[r2SCAN+rVV10] Li6NBr3 (Fm-3m): net magnetic moment μ = 0.00 Bohr magnetons per atom
[DFT (r2SCAN)] Ba3CdTiN4 (P4/nmm), no spin: E_f = -0.91 eV/atom